Computed values

HSE06 run on tetragonal ZrTiAs(1 0 0) surface (I4/mmm), 5.6 Å film finished: electronic DOS in a window of about ±0.2 eV centered on the Fermi energy = 0.752 states/eV per atom